First-principles data

At the r2SCAN+rVV10 level, CaLa2ScTe4 (space group P2/m) shows a second-order elastic constant C$_{11}$ of 91.8 GPa, a second-order elastic constant C$_{12}$ of 27.5 GPa, a second-order elastic constant C$_{13}$ of 48.2 GPa, a second-order elastic constant C$_{22}$ of 91.5 GPa, a second-order elastic constant C$_{23}$ of 49.9 GPa and a second-order elastic constant C$_{33}$ of 76.1 GPa.